Simulation summary

When Zn2SO (space group P-4m2) is calculated with PET-OMAD-S (machine-learned potential) (remark: doubtful: the cell and its end members may not have kept one structure), the mixing energy relative to ZnS and ZnO in the F-43m structure is 90.09 meV per atom.

When Zn4SO3 (space group P-43m, #215) is calculated with LDA (VWN) (remark: doubtful: it includes the strain energy of another functional's geometry), the mixing energy relative to ZnS and ZnO in the F-43m structure is 81.06 meV per atom.